First-principles data

1. MgB12C2 (C2/c), interstitial H: DFT-r2SCAN binding energy of one added H atom -2.37 eV, volume that one added H atom takes up 1.0 Å³, change of the cell's net moment with one H atom added 0.00 μB